With DFT-PBE, we obtain for NaLiTa2O6 (space group Cmmm) (remark: doubtful: it includes the strain energy of another functional's geometry) an energy of mixing from NaTaO3 and LiTaO3 in the P4/mbm structure of 5.269 meV/atom.